Simulation summary

HSE06 gives the cubic NiSc (110) surface [Pm-3m] (slab thickness = 8.8 Å) (remark: doubtful: it includes the strain energy of another functional's geometry) a surface energy of 1.33 J/m2.
r2SCAN+rVV10 gives the tetragonal MoNi2Ti3 (110) surface [P4/mmm] (slab thickness = 8.7 Å) (remark: doubtful: it includes the strain energy of another functional's geometry) a surface energy of 2.37 J/m2.
PET-OMat-S (machine-learned potential) gives the tetragonal Al3Fe4Si (110) surface [P4/mmm] (slab thickness = 6.0 Å) a surface energy of 1.97 J/m2.
HSE06 gives the tetragonal AuBaNiP (100) surface [P4/nmm] (slab thickness = 3.9 Å) (remark: doubtful: it includes the strain energy of another functional's geometry) a surface energy of 0.66 J/m2.